formula & space group & system & method & remark & result \\
\hline
ZrSiO4 (zirconium silicate) & No. 141 & Pt_i & r2SCAN & the spin is unsure; a lower state may be missing & unpaired electron number in the q = -3 state 1; unpaired electron number in the q = -4 state 0.0; on-site magnetic moment of Pt in the +3 charge state, integrated over the PAW sphere 0.56 μB; on-site magnetic moment of Pt in the +1 charge state, integrated over the PAW sphere 0.62 μB; on-site magnetic moment of Pt in the -3 charge state, integrated over the PAW sphere 0.05 μB \\
rhombohedral barium titanate & No. 160 & Ir_Ba & r2SCAN & the spin is unsure & unpaired electron number in the q = +5 state 0.0; unpaired electron number in the q = +4 state 1; unpaired electron number in the q = +3 state 0.0; unpaired electron number in the q = +1 state 0.0; unpaired electron number in the q = -1 state 0.0; on-site magnetic moment of Ir in the +4 charge state, integrated over the PAW sphere 0.44 μB \\
ordered Mg0.25Zn0.75Se & No. 215 & Sb_Mg, alloy with an ordered atomic arrangement & r2SCAN & - & unpaired electron number in the q = +3 state 0.0; unpaired electron number in the q = +2 state 1; unpaired electron number in the q = +1 state 0.0; unpaired electron number in the q = 0 state 1; unpaired electron number in the q = -1 state 0.0; on-site magnetic moment of Sb in the +2 charge state, integrated over the PAW sphere 0.09 μB \\
GaAlSb2 & P-4m2 & Fe on Al's site, an ordered alloy & r2SCAN+rVV10 & - & unpaired electron number in the q = 0 state 5; unpaired electron number in the q = -1 state 4; on-site magnetic moment of Fe in the 0 charge state, integrated over the PAW sphere 3.47 μB; on-site magnetic moment of Fe in the -1 charge state, integrated over the PAW sphere 3.22 μB \\
Si2CN4 (silicon carbodiimide nitride) & No. 41 & Cr_i & r2SCAN & a lower state may be missing & unpaired electron number in the q = -4 state 2; on-site magnetic moment of Cr in the +3 charge state, integrated over the PAW sphere 2.74 μB; on-site magnetic moment of Cr in the +2 charge state, integrated over the PAW sphere 3.29 μB; on-site magnetic moment of Cr in the 0 charge state, integrated over the PAW sphere 2.01 μB; on-site magnetic moment of Cr in the -1 charge state, integrated over the PAW sphere 1.28 μB; on-site magnetic moment of Cr in the -2 charge state, integrated over the PAW sphere 1.91 μB \\
cubic zinc selenide & - & Pd_i & r2SCAN & the spin is unsure; a lower state may be missing & unpaired electron number in the q = +2 state 0.0; unpaired electron number in the q = +1 state 1; unpaired electron number in the q = 0 state 0.0; on-site magnetic moment of Pd in the +1 charge state, integrated over the PAW sphere 0.50 μB \\